Calculated properties

Formula, Symmetry, Case, Method, Remark, Result
tetragonal Cs2IrFCl5, I4mm, "neutral F interstitial (F_i), supercell of 36 atoms", DFT (r2SCAN), "doubtful: the cells may differ in a second way, such as a distortion that only some of them made, so their differences needn't come from the stated change", D(E) averaged from about 0.4 eV below to about 0.4 eV above EF 0.360 states/eV per atom; spin polarisation in the vicinity of the Fermi level -44.85 %
monoclinic Bi2Sb4S3Te6, Cm, "two-dimensional structure, 1-layer", HSE06+D3, -, mean distance to the closest neighbouring atom 2.852 angstrom; z_max − z_min of the atomic positions 7.478 angstrom; length of lattice vector a 4.155 angstrom; lattice parameter b 21.58 angstrom
EuAgSeF, P4/nmm, "(101) surface, 11.1 Å film", DFT (PBEsol), -, D(E) averaged from about 0.2 eV below to about 0.2 eV above EF 2.494 states/eV per atom; spin polarisation in the vicinity of the Fermi level 98.47 %; largest local spin magnetic moment μ_spin 6.721 μB
monoclinic Y6AsSb5, C2/m, -, DFT (PBEsol), without LO-TO splitting, maximum zone-center phonon frequency (no LO-TO splitting) 184 cm^-1
rhombohedral RbAlC2O6, R-3, "neutral Rb vacancy (V_Rb), supercell of 40 atoms", r2SCAN0, -, calculated energy gap between occupied and unoccupied states 0.000 eV; total spin magnetic moment of the cell 1 μB; largest local spin magnetic moment μ_spin 0.069 μB
hexagonal Hf2Fe12P7, P-6, "Ta substituting for Hf (Ta_Hf) (18-fold site), substitution level 1/4", DFT (PBEsol), -, length of lattice vector a 8.726 angstrom; length of lattice vector c 3.526 angstrom; average distance from the dopant site to its 18 nearest neighbors 2.870 angstrom; change in cell volume per atom -0.447 %
hexagonal Mn4AlSnC2(11-20) surface, P-6m2, slab thickness = 7.3 Å, DFT (r2SCAN), not the ground state, D(E) averaged from about 0.2 eV below to about 0.2 eV above EF 0.409 states/eV per atom; spin polarisation in the vicinity of the Fermi level -13.65 %; largest local spin magnetic moment μ_spin 3.196 μB
triclinic CuWO4(100) surface, -, slab thickness = 4.6 Å, hybrid DFT (HSE06), "not the ground state; doubtful: differences from other cells or methods may come from unequal k-meshes, smearings or other settings", largest local spin magnetic moment μ_spin 0.285 μB
orthorhombic ordered MnAl0.5Ga2.5, C222, -, HISS, doubtful, atomic volume 16.6 Å^3/atom
hexagonal BaGa3, P63/mmc, -, DFT (r2SCAN), -, length of lattice vector a 7.329 angstrom; length of lattice vector c 4.492 angstrom; density ρ 5.506 g/cm3; mean distance to the closest neighbouring atom 2.934 angstrom; minimum interatomic distance 2.760 angstrom
monoclinic PbGe3Sn8S8Te2Se2, Cm, -, PET-MAD-S 1.6 (machine-learned potential), -, E_f -0.35 eV per atom
Nb2WGe6, C222, -, DFT (r2SCAN), -, Debye temperature (elastic) 471.5 K
rhombohedral BaHfP2(11-20) surface, R-3m, slab thickness = 9.7 Å, mTASK, -, ionization energy 2.69 eV
CdHg2S3, Imm2, "(010) surface, 12.4 Å film", vdW-DF3-opt2, -, ionization energy 5.93 eV
Ta4W3, I4/mmm, "neutral W-on-Ta antisite (next to 9 Ta and 5 W), 35-atom cell", DFT (r2SCAN), -, average outward relaxation of the first-neighbor shell around the defect -0.014 angstrom; maximum atomic displacement in the host lattice 0.030 angstrom
trigonal In3Al3N2As4, P3m1, -, v2-sregTM, -, D(E) averaged from about 0.4 eV below to about 0.4 eV above EF 0.059 states/eV per atom